First-principles data

HP3-SiS2, Si-site W, 1 in 8
functional: r²SCAN0
calculated highest occupied to lowest unoccupied eigenvalue gap: 2.095 eV